First-principles data

Formula	Space group	System	Theory	Remark	B_0 [GPa]
ZnPt	Pmmn, #59	-	GGA-PBEsol	-	186
Ti4Ir2Si3Ge	Immm	-	PET-OMat-S (machine-learned potential)	-	170
AlCoMg2	P63/mmc, #194	on the lattice of Mg2PtAl	PET-OMat-S (machine-learned potential)	-	54
LaLuAsBi	R3m, #160	-	MACE-MPA-0 (machine-learned potential)	-	61
RhMnHfGe	F-43m, #216	-	BLYP	doubtful: differences from other cells or methods may come from unequal k-meshes, smearings or other settings	164
YMg4Eu3	P4/mmm, #123	-	SevenNet-l3i5 (machine-learned potential)	-	28
Zr3SiAs	Cmcm, #63	-	PET-OMat-S (machine-learned potential)	-	109
Ru6TaHf2Sc3	Cmmm, #65	-	SevenNet-l3i5 (machine-learned potential)	-	191